Simulation summary

According to r²SCAN+U, CrMnLaO6 [#163] has a net magnetization of 0.42 T.

According to DFT-r2SCAN, Y3HfNi8 [R3m] has a d_NN(Ni–Ni) of 2.45 Å, a NN Y–Ni separation of 2.86 Å and a NN Hf–Ni separation of 2.88 Å.

At the r²SCAN+rVV10 shifted to the HSE06 gap level, HgTl2SiSe4 [#121] shows a long-wavelength refractive index of 2.97, an ε_∞ of 8.82, an index of refraction n for 589 nm light of 3.69, a Δn (long-wavelength limit) of 0.158, a Δn(589 nm) of 0.109 and an energy at which direct absorption first reaches 1 per micrometre of 1.96 eV.

At the DFT-r2SCAN level, Y6Sc2Mg [P42/mnm] shows an Y 4d PDOS at E_F (states/eV/Y atom) of 0.91 and a Sc 3d PDOS at E_F (states/eV/Sc atom) of 0.94.